{"formula": "LiLa3Ge3", "sg": "Cmcm", "xc": "DFT (r2SCAN)", "bulk modulus [GPa]": 58}
{"formula": "LuBi3Ta12O36", "sg": "Cm", "case": "(100) surface", "xc": "DFT (r2SCAN)", "surface energy [J/m²]": 0.9}